First-principles data

Q: What does DFT-r2SCAN give for CoZr2Hf6 [Amm2]?
A: The magnetization M is 0.0 μB/atom.

Q: What does r2SCAN+rVV10 give for AuAgPt2 [R-3m]?
A: The E_form is 0.0 eV per atom.

Q: What does HSE06 with spin-orbit coupling give for InCdAsS [P3m1]?
A: The computed band-gap energy is 0.8 eV.

Q: What does DFT-PBE give for AlFe3La [P4/nmm]?
A: The maximum on-site magnetic moment is 2.22 μ_B, the μ_0M_s is 0.00 T, the magnitude of the spin polarization at the Fermi level is 0.0 % and the energy by which FM order is favored over the best competing order is -7 meV per magnetic atom.

Task: estimate the DFT-r2SCAN result for CsCrCl3 [Pm-3m].
Answer: magnetization M 0.8 μB/atom

Task: estimate the DFT-PBE result for Cu2BeBS4 [I-4].
Answer: magnetization M 0.0 μB/atom

Q: What does DFT-r2SCAN give for Ga2Ca3P4 [C2/c]?
A: The E_form is -1.1 eV per atom.

Q: What does DFT-r2SCAN give for LiNa5Si2O7 [P1]?
A: The E_form is -2.4 eV per atom.

Task: estimate the DFT-HSE06 result for PdTcF6 [P42nm].
Answer: E_form -2.0 eV per atom

Q: What does DFT-r2SCAN give for BaSnAs2O8 [P321]?
A: The magnetization M is 0.0 μB/atom.

Q: What does r2SCAN+rVV10 give for Cu2O [Pn-3m]?
A: The density is 6.28 g/cm^3, the formation energy ΔEcp relative to the most competing phases is 49 meV atom⁻¹ and the cohesive energy of the solid is 4.19 eV per atom.
In experiments on it, the density is 6.14 g/cm³ (cuprite, from specific gravity) and the cohesive energy is 1094.4 kJ/mol, or 3.7809 eV per atom (298.15 K, atomisation enthalpy at 298 K).

Q: What does r2SCAN+rVV10 give for Sc2CuKS4 [Cmcm]?
A: The computed band-gap energy is 0.9 eV.